DFT results

A15 Mo3Sn (Pm-3n), Y substituting for Mo, 1 in 24 by PET-OMat-S (machine-learned potential) → ΔE_sub 0.5 eV
Mg3Y3CuGe2 (P-62m), neutral Cu_Y center, 27-atom cell, μi = μi(pure element) by DFT (r2SCAN) → formation energy E_f 2.9 eV